{"compound": "trigonal ordered In0.75Ga0.25Se0.75S0.25", "space_group": "P3m1", "system": "neutral vacancy on the Ga sublattice (V_Ga), 32-atom cell, chemical potentials of the pure elements", "method": "DFT-LDA", "remark": "doubtful: it includes the strain energy of another functional's geometry", "formation enthalpy [eV]": 2.41}
{"compound": "trigonal C1 Hf2 N2 Ti1", "space_group": "P-3m1", "system": "neutral vacancy on the Ti sublattice (V_Ti), 24-atom cell, chemical potentials of the pure elements", "method": "DFT-LDA", "remark": "doubtful: it includes the strain energy of another functional's geometry", "formation enthalpy [eV]": 4.42}
{"compound": "L10 AuCu", "space_group": "P4/mmm", "system": "neutral Au-on-Cu antisite, 32-atom cell, Au-rich", "method": "PET-OMat-S (machine-learned potential)", "formation enthalpy [eV]": 0.19}
{"compound": "tetragonal Pb1 Pd1 Ru1 Zn1", "space_group": "P4mm", "system": "neutral antisite Pb on the Ru sublattice (Pb_Ru), 32-atom cell, chemical potentials of the pure elements", "method": "r²SCAN", "remark": "doubtful: it includes the strain energy of another functional's geometry", "formation enthalpy [eV]": 1.79}
{"compound": "LaAlSi", "space_group": "I41md", "system": "neutral La-on-Al antisite, 30-atom cell, from the pure elements", "method": "PBEsol+D3(BJ)", "remark": "doubtful: it includes the strain energy of another functional's geometry", "formation enthalpy [eV]": 2.09}
{"compound": "rhombohedral Ni1 Si4 Ti1", "space_group": "R-3m", "system": "neutral antisite Ti on the Si sublattice (Ti_Si) (7-fold site), 24-atom cell, chemical potentials of the pure elements", "method": "LAK", "remark": "doubtful: it includes the strain energy of another functional's geometry", "formation enthalpy [eV]": 1.92}
{"compound": "orthorhombic zirconium dioxide (ZrO2)", "space_group": "Pnma", "system": "neutral vacancy on the Zr sublattice (V_Zr), in the oxygen-rich limit, using a cell of 24 atoms", "method": "GGA-PBEsol", "formation enthalpy [eV]": 7.74}
{"compound": "Nb2CAs MAX phase", "space_group": "P63/mmc", "system": "neutral Nb vacancy, 32-atom cell, from the pure elements", "method": "GGA-PBEsol", "formation enthalpy [eV]": 3.47}
{"compound": "rhombohedral ordered In1.5Al0.5O3", "space_group": "R3", "system": "neutral vacancy on the In sublattice (V_In) (site 3 of 3), 40-atom cell, chemical potentials of the pure elements", "method": "MACE-MPA-0 (machine-learned potential)", "formation enthalpy [eV]": 6.40}
{"compound": "monoclinic ordered Mg0.75Zn0.25O", "space_group": "C2/m", "system": "neutral vacancy on the Mg sublattice (V_Mg) (site 1 of 2), 32-atom cell, chemical potentials of the pure elements", "method": "GGA-PBEsol", "formation enthalpy [eV]": 7.57}
{"compound": "Ge4Si", "space_group": "C2/m", "system": "neutral Si vacancy, 30-atom cell, Si-rich", "method": "GGA-PBE", "formation enthalpy [eV]": 2.41}
{"compound": "Ge5Si9", "space_group": "Cm", "system": "neutral Ge vacancy (site 3 of 5), 42-atom cell, Si-rich", "method": "GGA-PBEsol", "remark": "doubtful: it includes the strain energy of another functional's geometry", "formation enthalpy [eV]": 2.10}
{"compound": "B1 lead(II) sulfide", "system": "neutral vacancy on the S sublattice (V_S), in the lead-rich limit, using a cell of 32 atoms", "method": "GGA-PBE", "remark": "doubtful", "formation enthalpy [eV]": 0.95}
{"compound": "orthorhombic Co1 K1 O2", "space_group": "Cmme", "system": "neutral vacancy on the Co sublattice (V_Co), 32-atom cell, chemical potentials of the pure elements", "method": "DFT-LDA", "formation enthalpy [eV]": 2.86}
{"compound": "hexagonal ordered W0.25Mo0.75Se2", "space_group": "P-6m2", "system": "neutral antisite W on the Mo sublattice (W_Mo) (site 1 of 2), 48-atom cell, chemical potentials of the pure elements", "method": "rev-vdW-DF2", "remark": "doubtful: it includes the strain energy of another functional's geometry", "formation enthalpy [eV]": 0.24}
{"compound": "trigonal Hf1 N3 Zr2", "space_group": "P-3m1", "system": "neutral vacancy on the N sublattice (V_N) (next to 6 Zr), 24-atom cell, chemical potentials of the pure elements", "method": "AM05", "remark": "doubtful: it includes the strain energy of another functional's geometry", "formation enthalpy [eV]": 3.64}
{"compound": "rhombohedral Al1 In1 Mg1 O4", "space_group": "R3m", "system": "neutral antisite Mg on the Al sublattice (Mg_Al), 28-atom cell, chemical potentials of the pure elements", "method": "GGA-PBEsol", "formation enthalpy [eV]": 3.08}
{"compound": "trigonal As2 In3 P1", "space_group": "P3m1", "system": "neutral vacancy on the In sublattice (V_In) (next to 3 As and 1 P), 24-atom cell, chemical potentials of the pure elements", "method": "GGA-PBE", "remark": "doubtful: it includes the strain energy of another functional's geometry", "formation enthalpy [eV]": 2.71}
{"compound": "Ga2Al3Sb5", "space_group": "Cm", "system": "neutral Sb vacancy (site 4 of 5), 30-atom cell, from the pure elements", "method": "GGA-PBEsol", "remark": "doubtful: it includes the strain energy of another functional's geometry", "formation enthalpy [eV]": 3.50}
{"compound": "SrAg4CdO4", "space_group": "C2", "system": "neutral O vacancy (4-fold site), 30-atom cell, from the pure elements", "method": "r²SCAN", "remark": "doubtful: it includes the strain energy of another functional's geometry", "formation enthalpy [eV]": 2.38}
{"compound": "hcp Re", "space_group": "P63/mmc", "system": "neutral O interstitial, 36-atom cell, from the pure elements", "method": "GGA-PBE", "formation enthalpy [eV]": 0.21}
{"compound": "Sn2GeSi", "space_group": "R3m", "system": "neutral Sn-on-Si antisite, 28-atom cell, from the pure elements", "method": "GGA-PBEsol", "remark": "doubtful: it includes the strain energy of another functional's geometry", "formation enthalpy [eV]": -0.36}
{"compound": "triclinic ordered BiSbSe0.5Te2.5", "space_group": "P1", "system": "neutral antisite Bi on the Sb sublattice (Bi_Sb) (next to 1 Se and 5 Te), 30-atom cell, chemical potentials of the pure elements", "method": "PET-OMat-S+D3(BJ) (machine-learned potential)", "formation enthalpy [eV]": -0.23}
{"compound": "tetragonal ordered Hf0.75Zr0.25O2", "space_group": "I-42m", "system": "neutral vacancy on the O sublattice (V_O) (10-fold site), 24-atom cell, chemical potentials of the pure elements", "method": "GGA-PBEsol", "formation enthalpy [eV]": 6.14}